Computed values

transition-state theory on optB88-vdW//r2SCAN+rVV10 run on Si3N4 (amorphous, 4.3 F and 4.3 NH per nm² of surface), reaction HfCp(NMe2)3 → Hf(C5H5)(NMe2)2* + NMe2* (opening one of the surface's Si-N bonds; HfCp(NMe2)3 = (cyclopentadienyl)tris(dimethylamido)hafnium), at a gas pressure of 10 Pa, in a 1.16 nm² simulation cell (remark: r2SCAN+rVV10 missed its lab check on sticking probabilities; a higher saddle may lie on the way; crowded by its periodic images; its edge-sharing tetrahedra may be unusually reactive; one patch of a glass that a learned potential made; the adsorbed molecule has a nearly broken bond; the saddle covers only part of the step; the slab has a lower form; with estimated vibrations) finished: decadic logarithm of the rate coefficient in s⁻¹ for reaction out of the adsorbed state at 250 °C = 10.5
transition-state theory on ωB97M-V//r2SCAN+rVV10 run on amorphous Al2O3 with 7.2 OH per nm², reaction Mo(CO)6 → Mo(CO)5* + CO at a full inhibitor layer of 2,2,6,6-tetramethyl-3,5-heptanedione (enol) (bound by Hthd + OH* → C11H19O2* + H2O; 1.8 per nm²), 1.11 nm² cell, gas at 10 Pa (remark: not checked against measurements; a structure isn't fully relaxed; from a constrained structure, not a true saddle; one patch of a glass that a learned potential made; the slab has a lower form; with estimated vibrations) finished: decadic logarithm of the rate coefficient in s⁻¹ for reaction out of the adsorbed state at 250 °C = -32.9
transition-state theory on HSE06-D3(BJ)//r2SCAN+rVV10 run on methylated amorphous SiO2 with 2.8 × 10¹⁴ Si-CH3/cm² and 1.4 × 10¹⁴ OH/cm² (SiOCH model), reaction C-H* + RuO4 → C-(RuO4·H)* at a full inhibitor layer of 1,3-dimethylimidazol-2-ylidene (bound by IMe + H* → C5H9N2*; 0.7 per nm²), at a gas pressure of 10 Pa, in a 1.45 nm² simulation cell (remark: not checked against measurements; an unconfirmed saddle; one patch of a glass that a learned potential made; the slab may have a lower form; with estimated vibrations) finished: decadic logarithm of the rate coefficient in s⁻¹ for reaction out of the adsorbed state at 250 °C = 1.9
transition-state theory on optB88-vdW//r2SCAN+rVV10 run on bare Cu(111) surface, reaction [C6H5S]* + Ru(EtCp)2 → EtCp* + [C6H5S]Ru(EtCp) (Ru(EtCp)2 = bis(ethylcyclopentadienyl)ruthenium) at a full inhibitor layer of benzenethiol (bound by PhSH → C6H5S* + ½ H2; 5.4 per nm²), at a gas pressure of 10 Pa, in a 1.48 nm² simulation cell (remark: not checked against measurements; a surface atom is drawn up, over an unknown barrier; an inhibitor lifts off the surface, over an unknown barrier; an unconfirmed saddle; with estimated vibrations) finished: decadic logarithm of the rate coefficient in s⁻¹ for reaction out of the adsorbed state at 250 °C = -8.7
transition-state theory on optB88-vdW//r2SCAN+rVV10 run on bare Ru(0001) surface, reaction Si(nPr)(OMe)3 → Si(nPr)(OMe)2* + OMe* (Si(nPr)(OMe)3 = trimethoxy(propyl)silane), at a gas pressure of 10 Pa, in a 1.01 nm² simulation cell (remark: r2SCAN+rVV10 missed its lab check on sticking probabilities) finished: decadic logarithm of the rate coefficient in s⁻¹ for reaction out of the adsorbed state at 250 °C = 9.5
transition-state theory on rev-vdW-DF2//r2SCAN+rVV10 run on bare W(110) surface, reaction [C5H7O2]* + HfCp2Cl2 → Cl* + [C5H7O2]Hf(C5H5)2Cl* (HfCp2Cl2 = dichlorobis(cyclopentadienyl)hafnium) at a full inhibitor layer of acetylacetone (enol) (bound by Hacac → C5H7O2* + ½ H2; 2.7 per nm²), at a gas pressure of 10 Pa, in a 1.48 nm² simulation cell (remark: not checked against measurements; an unconfirmed saddle; with estimated vibrations) finished: decadic logarithm of the rate coefficient in s⁻¹ for reaction out of the adsorbed state at 250 °C = -8.6
transition-state theory on rev-vdW-DF2//r2SCAN+rVV10 run on amorphous HfO2 with 6.7 OH per nm², reaction O-H* + HfCp(NMe2)3 → O-Hf(C5H5)(NMe2)2* + HNMe2 (HfCp(NMe2)3 = (cyclopentadienyl)tris(dimethylamido)hafnium) at a full inhibitor layer of methanethiol (bound by MeSH + OH* → CH3S* + H2O; 3.3 per nm²), 1.19 nm² cell, gas at 10 Pa (remark: not checked against measurements; a spectator ligand has slipped on or left its metal; one patch of a glass that a learned potential made; the top may be a constrained point on the way into the layer; with estimated vibrations) finished: decadic logarithm of the rate coefficient in s⁻¹ for reaction out of the adsorbed state at 250 °C = -8.7
transition-state theory on ωB97M-V//r2SCAN+rVV10 run on amorphous Ta2O5 with 4.7 OH per nm², reaction O-H* + Ru(EtCp)2 → O-Ru(EtCp)* + EtCpH (Ru(EtCp)2 = bis(ethylcyclopentadienyl)ruthenium) at a full inhibitor layer of butylphosphonic acid (bound by BuPO3H2 + OH* → PC4H10O3* + H2O; 4.7 per nm²), less one molecule per cell,, 1.27 nm² cell, gas at 10 Pa (remark: not checked against measurements; from a constrained structure, not a true saddle; one patch of a glass that a learned potential made; the reference layer relaxed to a lower form; the slab has a lower form; with estimated vibrations) finished: decadic logarithm of the rate coefficient in s⁻¹ for reaction out of the adsorbed state at 250 °C = -16.3
transition-state theory on rev-vdW-DF2//r2SCAN+rVV10 run on hydroxylated monoclinic ZrO2(-111), with 4.5 bridging OH per nm², reaction O-H* + HfCp(OMe)3 → O-Hf(C5H5)(OMe)2* + MeOH (HfCp(OMe)3 = (cyclopentadienyl)trimethoxohafnium), 1.33 nm² cell, gas at 10 Pa (remark: this method missed its lab check on sticking probabilities; a lower path may exist; includes a rearrangement of the surface; with estimated vibrations) finished: decadic logarithm of the rate coefficient in s⁻¹ for reaction out of the adsorbed state at 250 °C = 2.4
transition-state theory on rev-vdW-DF2//r2SCAN+rVV10 run on amorphous WO3 with 4.1 × 10¹⁴ OH/cm² (model of W native oxide), reaction O-H* + MoCl5 → O-MoCl4* + HCl at a full inhibitor layer of (dimethylamino)trimethylsilane (bound by SiMe3(NMe2) + H* → SiC3H9* + C2H7N; 2.7 per nm²), at a gas pressure of 10 Pa, in a 1.46 nm² simulation cell (remark: not checked against measurements; from a constrained structure, not a true saddle; may be too low, as electrons probably enter the slab's coarsely sampled conduction band; one patch of a glass that a learned potential made; the true top may be higher; with estimated vibrations) finished: decadic logarithm of the rate coefficient in s⁻¹ for reaction out of the adsorbed state at 400 °C = -5.6
transition-state theory on optB88-vdW//r2SCAN+rVV10 run on TiN (100), bare, reaction Hf(NMe2)4 → Hf(NMe2)3* + NMe2* (Hf(NMe2)4 = tetrakis(dimethylamido)hafnium), at a gas pressure of 10 Pa, in a 1.16 nm² simulation cell (remark: r2SCAN+rVV10 missed its lab check on sticking probabilities; crowded by its periodic images; with estimated vibrations) finished: decadic logarithm of the rate coefficient in s⁻¹ for reaction out of the adsorbed state at 250 °C = 1.2
transition-state theory on rev-vdW-DF2//r2SCAN+rVV10 run on amorphous TiO2 film surface with an areal OH density of 4.1/nm², reaction O-[C4H12NSi]* + Ru(EtCp)2 → O-Ru(EtCp)* + [C4H12NSi]EtCp* (Ru(EtCp)2 = bis(ethylcyclopentadienyl)ruthenium) at a full inhibitor layer of bis(dimethylamino)dimethylsilane (bound by SiMe2(NMe2)2 + H* → SiC4H12N* + C2H7N; 2.0 per nm²), at a gas pressure of 10 Pa, in a 1.46 nm² simulation cell (remark: not checked against measurements; one patch of a glass that a learned potential made; with estimated vibrations) finished: decadic logarithm of the rate coefficient in s⁻¹ for reaction out of the adsorbed state at 250 °C = -19.5
transition-state theory on optB88-vdW//r2SCAN+rVV10 run on Cu2O(100) with 5.6 bridging OH per nm² (a model of copper's native oxide), reaction MoOF4 → MoOF3* + F*, 1.43 nm² cell, gas at 10 Pa (remark: r2SCAN+rVV10 missed its lab check on sticking probabilities; a lower path may exist; an electron probably moves on adsorption; with estimated vibrations) finished: decadic logarithm of the rate coefficient in s⁻¹ for reaction out of the adsorbed state at 250 °C = 2.1